{"formula": "InAuHf", "sg": "P4/nmm", "xc": "LDA", "remark": "doubtful: it includes the strain energy of another functional's geometry", "ΔE relative to F-43m [meV per atom]": 84.71}
{"formula": "PtTiSi", "sg": "P-62m", "xc": "rev-vdW-DF2", "ΔE relative to F-43m [meV per atom]": -5.94}
{"formula": "ZrPtGe", "sg": "P-6m2", "xc": "SCAN", "remark": "doubtful: it includes the strain energy of another functional's geometry", "ΔE relative to F-43m [meV per atom]": 163.4}
{"formula": "AuInSn", "sg": "P42/mmc", "xc": "r2SCAN+D3(BJ)", "remark": "doubtful: it includes the strain energy of another functional's geometry", "ΔE relative to F-43m [meV per atom]": 1.11}
{"formula": "SnAuAg", "sg": "R-3m", "xc": "r2SCAN+rVV10", "remark": "doubtful: it includes the strain energy of another functional's geometry", "ΔE relative to F-43m [meV per atom]": 26.14}
{"formula": "AlCuNiZr", "sg": "P-3m1", "xc": "SCAN", "remark": "doubtful: it includes the strain energy of another functional's geometry", "ΔE relative to F-43m [meV per atom]": -24.88}
{"formula": "SnInCu", "sg": "R-3m", "xc": "vdW-DF3-opt1", "remark": "doubtful: it includes the strain energy of another functional's geometry", "ΔE relative to F-43m [meV per atom]": 0.44}
{"formula": "CuGaAl", "sg": "I4mm", "xc": "PBEsol", "remark": "doubtful: two programs disagree under PBEsol", "ΔE relative to F-43m [meV per atom]": 100.6}
{"formula": "ZrAuIn", "sg": "P63mc", "xc": "rSCAN", "remark": "doubtful: it includes the strain energy of another functional's geometry", "ΔE relative to F-43m [meV per atom]": 66.71}
{"formula": "PtHfSi", "sg": "Imm2", "xc": "WC", "remark": "doubtful: it includes the strain energy of another functional's geometry", "ΔE relative to F-43m [meV per atom]": -51.70}
{"formula": "PtHfGe", "sg": "Pnma", "xc": "PET-MAD-S 1.6 (machine-learned potential)", "ΔE relative to F-43m [meV per atom]": 107.5}